Simulation summary

missing O atom with F added, near the boundary of amorphous HfO2 on amorphous SiO2 (model 2), 0.3 Å into the amorphous HfO2 from interface 1 by r²SCAN (remark: one site in one model; a lower structure may be missing; not checked against measurements) → passivation reaction energy (negative if exothermic) exchanging atoms with F2 molecules (Fermi level at mid-gap of amorphous HfO2) -4.89 eV, passivation reaction energy (negative if exothermic) from HF, releasing 1/2 H2 (Fermi level at mid-gap of amorphous HfO2) -2.07 eV
missing oxygen atom with 2 added fluorine atoms near the GaN(0001)/HfO2 interface, 0.8 Å into the amorphous HfO2 from interface 1, the Ga face, (0001), of GaN against HfO2 by HISS (remark: one site in one model; includes a wider rearrangement of the stack; a lower structure may be missing; not checked against measurements) → passivation reaction energy (negative if exothermic) exchanging atoms with F2 molecules (Fermi level at mid-gap of GaN) -8.86 eV, passivation reaction energy (negative if exothermic) from 2 HF, releasing H2 (Fermi level at mid-gap of GaN) -2.77 eV
an O vacancy with added F near the interface of amorphous Al2O3 on β-Ga2O3(-201), 1.0 Å into the amorphous Al2O3 from interface 2 by HSE06 (remark: one site in one model; a lower structure may be missing; not checked against measurements) → passivation reaction energy (negative if exothermic) exchanging atoms with F2 molecules (Fermi level at mid-gap of β-Ga2O3) -3.67 eV, passivation reaction energy (negative if exothermic) from HF, releasing 1/2 H2 (Fermi level at mid-gap of β-Ga2O3) -0.77 eV
Si dangling bond (backed by two Si and one Ge) with added F near the interface of SiO2 on Si0.5Ge0.5(001) strained to Si, 0.8 Å into the Si0.5Ge0.5 from interface 2 by r²SCAN (remark: one site in one model; the site was built around H, so may be tight; a lower structure may be missing; not checked against measurements) → passivation reaction energy (negative if exothermic) exchanging atoms with F2 molecules (Fermi level at mid-gap of Si0.5Ge0.5) -4.81 eV, passivation reaction energy (negative if exothermic) from HF, releasing 1/2 H2 (Fermi level at mid-gap of Si0.5Ge0.5) -1.99 eV
N on O's site with added F near the interface of amorphous SiO2 on amorphous InGaZnO4, 3.0 Å into the amorphous InGaZnO4 from interface 1 by HISS (remark: one site in one model; includes a wider rearrangement of the stack; an unsure charge correction; its depth differs with its charge; not checked against measurements) → passivation reaction energy (negative if exothermic) exchanging atoms with F2 molecules (Fermi level at mid-gap of amorphous InGaZnO4) -2.32 eV, passivation reaction energy (negative if exothermic) from HF, releasing 1/2 H2 (Fermi level at mid-gap of amorphous InGaZnO4) 0.72 eV
an N dangling bond (backed by three Ga) with added F near the interface of Al2O3 on GaN(0001), 1.2 Å into the GaN from interface 2, the N face, (000-1), of GaN against Al2O3 by r²SCAN (remark: one site in one model; the site was built around H, so may be tight; a lower structure may be missing; the passivant doesn't stay bonded at the defect; the defect moves or rebonds away from this site; its depth differs with its charge; not checked against measurements) → passivation reaction energy (negative if exothermic) exchanging atoms with F2 molecules (Fermi level at mid-gap of GaN) -2.54 eV, passivation reaction energy (negative if exothermic) from HF, releasing 1/2 H2 (Fermi level at mid-gap of GaN) 0.27 eV
nitrogen-vacancy–fluorine complex near the interface of SiO2-capped polar GaN, 3.9 Å into the GaN from interface 1, the Ga face, (0001), of GaN against SiO2 by HSE06 (remark: one site in one model; not checked against measurements) → passivation reaction energy (negative if exothermic) exchanging atoms with F2 molecules (Fermi level at mid-gap of GaN) -4.30 eV, passivation reaction energy (negative if exothermic) from HF, releasing 1/2 H2 (Fermi level at mid-gap of GaN) -1.40 eV
an O vacancy with added F near the interface of amorphous Al2O3 on amorphous SiO2, 5.2 Å into the amorphous Al2O3 from interface 1 by HSE06 (remark: one site in one model; a nearby site is lower; a lower state of another sort isn't counted; includes a wider rearrangement of the stack; a lower structure may be missing; not checked against measurements) → passivation reaction energy (negative if exothermic) exchanging atoms with F2 molecules (Fermi level at mid-gap of amorphous Al2O3) -4.86 eV, passivation reaction energy (negative if exothermic) from HF, releasing 1/2 H2 (Fermi level at mid-gap of amorphous Al2O3) -1.95 eV